Formula  Method  Remark  log10 of the rate constant of the forward reaction in s⁻¹ at 200 °C  log10 of the rate constant of the forward reaction in s⁻¹ at 300 °C  log10 of the rate constant of the forward reaction in s⁻¹ at 400 °C  log₁₀(k_−1/s⁻¹), reverse step, per site with θ = 1 for each reacting adsorbate, T = 300 °C
splitting of surface-bound CH3CH2C into surface-bound CH3CHC and one hydrogen adatom on the silicon/titanium-terminated (131) face of C54 TiSi2 (a-axis shortest, c-axis longest)  harmonic transition-state theory on optB88-vdW//rev-vdW-DF2  the same calculation in rev-vdW-DF2 missed its lab check on barriers  7.3  8.4  9.2  9.0